Calculated properties

## monoclinic AsSe₂ (P2₁), temperature: 600, carriers: holes, doping: 19
strained cells' stresses (r²SCAN+rVV10) results
longitudinal elastic stiffness given to AMSET: 33 GPa

## CuZn2GaS4 (I-42m)
strained cells' stresses (r²SCAN+rVV10) results
longitudinal elastic stiffness given to AMSET: 134 GPa